First-principles data

MoO4RbTl [P21/m, #11] by r2SCAN → electron mass (at 19° from [10−1]) 1.2 m_e, electron mass (along b) 2.0 m_e, electron mass (at 11° from [101]) 2.4 m_e
Tl2FeP2O6 [C2/m] by r2SCAN+U → electron mass (at 3° from a) 2.1 m_e, electron mass (along b) 3.8 m_e, electron mass (at 3° from the normal to the ab plane) 5.8 m_e
CoWO3F2 [Cmcm] by r2SCAN+U → electron mass (along a) 0.99 m_e, electron mass (along c) 4.2 m_e, electron mass (along b) 6.9 m_e
Rb3MgNi2F9 [P-3m1] by r2SCAN+U → electron mass (in the ab plane) 7.5 m_e, electron mass (along c) 44 m_e
AsGeNaSe3 [P21/m, #11] by r2SCAN+rVV10 → electron mass (along b) 0.13 m_e, electron mass (at 15° from c) 0.21 m_e, electron mass (at 15° from the normal to the bc plane) 1.1 m_e
Cu3F5O [P-1, #2] by r2SCAN → electron mass (along a) 2.6 m_e, electron mass (at 12° from the normal to the ab plane) 21 m_e, electron mass (at 4° from the normal to the ac plane) 47 m_e
Ca3SnTe4 [P4/mmm, #123] by r2SCAN+rVV10 → electron mass (in the ab plane) 0.12 m_e, electron mass (along c) 2.7 m_e
Ca2HfMoO6 [P21/c] by r2SCAN+U → electron mass (normal to the ab plane) 2.7 m_e
MgHfN2 [Pnma] by r2SCAN → electron mass (along b) 0.35 m_e, electron mass (along a) 0.77 m_e, electron mass (along c) 1.0 m_e
LiAsF6·H2O [Imma] by r2SCAN → electron mass (along c) 0.95 m_e, electron mass (along b) 1.0 m_e, electron mass (along a) 1.0 m_e
Sr4CeHfO8 [P2/m] by r2SCAN → electron mass (along b) 9.2 m_e
NdRb2Se4Y [P2/m, #10] by r2SCAN+rVV10 → electron mass (along b) 0.47 m_e, electron mass (at 3° from a) 0.53 m_e, electron mass (at 3° from the normal to the ab plane) 0.74 m_e
US2O9 [P-1] by r2SCAN → electron mass (at 34° from c) 19 m_e, electron mass (at 4° from b) 44 m_e
RbUCl5 [C2/c] by r2SCAN+U → electron mass (along a) 49 m_e
CuF6Mo [P-1, #2] by r2SCAN+U → electron mass (at 43° from c) 6.4 m_e, electron mass (at 9° from the normal to the ac plane) 11 m_e, electron mass (at 45° from a) 46 m_e
Br6CdCuTl2 [I4/m, #87] by r2SCAN+rVV10 → electron mass (in the ab plane) 2.6 m_e, electron mass (along c) 7.4 m_e